Computed values

compound, space group, theory, lowest optical phonon at the zone centre (negative if imaginary) [cm⁻¹]
Au2Sc3Mg3, P-62m, DFT (PBEsol), 69.09